| Formula | Symmetry | Functional | Remark | ScN–TiN mixing energy (Fm$\bar{3}$m endmembers as reference) [meV atom⁻¹] |
|---|---|---|---|---|
| cubic ScTi$_3$N$_4$ | Pm$\bar{3}$m | DFT-PBE | doubtful | 23.98 |